Calculated properties

We ran LDA on CSe2 [Pa-3, No. 205] (at 0.5 GPa) and found that its ΔH relative to Cmce is 14.75 meV/atom.